Computed values

β-Si₃N₄(0001) surface with 6.0 NH₂ and 6.0 NH groups per nm², etch step (*N)2(*NH)Si(NH2) + HBr(g) → (*N)2(*NH)SiBr + NH3(g) (HBr replacing NH2), 1.50 nm² cell by ωB97M-V//r²SCAN+rVV10 with a CCSD(T) cluster correction (remark: not checked against measurements; a proton is already shared or passed in the adsorbed state) => E_ads of the reactant prior to reaction (more negative = stronger binding) -1.01 eV
amorphous GaF3, ligand transfer F* + Sn(acac)2 → acac* + SnF(acac), which hands acac to a top Ga atom (originally bonded to 5 F), 1.39 nm² cell by rev-vdW-DF2//r²SCAN+rVV10 (remark: not checked against measurements; one site of one small amorphous model) => E_ads of the reactant prior to reaction (more negative = stronger binding) -1.52 eV, ΔE_rxn (separated reactants → separated products) -1.09 eV, reaction energy with products still adsorbed, relative to the separated reactants -1.93 eV, ΔE_des of the gaseous product 0.84 eV
chlorinated α-Al₂O₃(0001) (5.1 nm⁻² terminal Cl, 5.1 nm⁻² bridging OH), reaction O-H* + AlMe3 → O-AlMe2* + CH4 (first ligand exchange), 1.37 nm² cell by HSE06-D3(BJ)//r²SCAN+rVV10 (remark: not checked against measurements) => E(pre-reaction complex) − E(surface) − E(gas-phase reactant) -0.60 eV, ΔE_rxn (separated reactants → separated products) -1.97 eV, relative energy of the adsorbed product state before desorption (separated reactants = 0) -2.08 eV, volatile by-product desorption energy 0.11 eV
otherwise bare InN(10-10), reaction Al(CH3)3(g) + NH2* → NH(Al(CH3)2)* + CH4(g) (exchange with a surface group; the two bonds swap partners) at a surface In atom, a neighbouring N bears H, 1.61 nm² cell by HSE06-D3(BJ)//r²SCAN+rVV10 (remark: not checked against measurements; the surface rearranged as it relaxed) => adsorption energy before reaction, E(adsorbed) − E(separated) -2.96 eV, ΔE_rxn from the separated reactants to the separated products -2.68 eV, energy change from separated reactants to products still adsorbed on the surface -2.98 eV, energy of desorption of the gaseous product 0.30 eV
clean Ge(001)-2×1, reaction PH3(g) → PH2* + H* (dissociative adsorption; PH2 goes to the B atom and H to the Ge atom) at the two atoms of one dimer (bare Ge and bare B), 2.56 nm² cell by r²SCAN+rVV10 (remark: not checked against measurements) => adsorption energy before reaction, E(adsorbed) − E(separated) -1.39 eV, energy change on going from the separated reactants to the product -1.52 eV, reaction energy ΔE, separated reactants → product, at the most favorable site found -1.79 eV
monoclinic HfO₂(-111) ALD starting surface with 2.3 terminal hydroxyls and 2.3 bridging hydroxyls (OH) per nm², reaction Cr(CO)6 → Cr(CO)5* + CO (neutral ligand's displacement), 1.31 nm² cell by rev-vdW-DF2//r²SCAN+rVV10 (remark: not checked against measurements; a more strongly bound state lies off this path) => adsorption energy before reaction, E(adsorbed) − E(separated) -0.62 eV
clean RuAl(110), etch step CH3Cl(g) → CH3 (on 1 Al and 2 Ru) + Cl (on 2 Ru) (CH3Cl breaking its C-Cl bond), 1.00 nm² cell by RPBE//r²SCAN+rVV10 (remark: not checked against measurements; its electronic state is in doubt; r2SCAN+rVV10's magnetism here may be an artefact) => E_ads of the reactant prior to reaction (more negative = stronger binding) -0.08 eV, energy change from the separated reactants to the product -1.20 eV
amorphous SiO2 with 4.1 F per nm², etch step (*O)2SiF2 + FNO(g) → (*O)SiF3 + *ONO (FNO breaking the Si-O back bond; once the site has reacted with 1 HF), at the Si that starts bonded to F at 1.56, F at 1.57, O at 1.60 and O at 1.60 Å, whose 1.60 Å bond breaks, 1.45 nm² cell by HSE06-D3(BJ)//r²SCAN+rVV10 (remark: not checked against measurements; one patch of a glass that a learned potential made; one site of one small amorphous model; the surface is metastable, as it has a lower form) => E_ads = E(surface + reactant) − E(surface) − E(reactant) -0.25 eV, E_rxn (product minus isolated reactants) -0.09 eV, ΔE_rxn (separated reactants → product, best site found) -0.31 eV
LaF₃ surface with (0001) orientation, ligand transfer F* + SiHCl(CH3)2 → H* + SiFCl(CH3)2, which hands H to a top La atom (originally bonded to 9 F), 1.33 nm² cell by ωB97M-V//r²SCAN+rVV10 (remark: not checked against measurements) => E_ads of the reactant prior to reaction (more negative = stronger binding) -0.65 eV, ΔE_rxn (separated reactants → separated products) 0.99 eV, reaction energy with products still adsorbed, relative to the separated reactants 0.32 eV, ΔE_des of the gaseous product 0.67 eV
otherwise H-covered AlN(0001), reaction GaCl(g) + NH2* → NH(GaHCl)* (insertion in a surface bond) at a surface Al atom, H on three top atoms in four, a neighbouring Al bears H, 1.00 nm² cell by r²SCAN+rVV10 (remark: not checked against measurements; the surface rearranged as it relaxed) => adsorption energy before reaction, E(adsorbed) − E(separated) -2.31 eV
clean InP(110), reaction H2S → SH* + H* (dissociative adsorption), 1.47 nm² cell by rev-vdW-DF2//r²SCAN+rVV10 (remark: not checked against measurements) => adsorption energy before reaction, E(adsorbed) − E(separated) -0.79 eV, energy change on going from the separated reactants to the product -1.02 eV
LiF surface with (100) orientation, ligand transfer F* + AlF(CH3)2 → CH3* + AlF2(CH3), which hands CH3 to a top Li atom (originally bonded to 5 F), 1.18 nm² cell by RPBE//r²SCAN+rVV10 (remark: not checked against measurements) => E_ads of the reactant prior to reaction (more negative = stronger binding) -0.60 eV, ΔE_rxn (separated reactants → separated products) 1.69 eV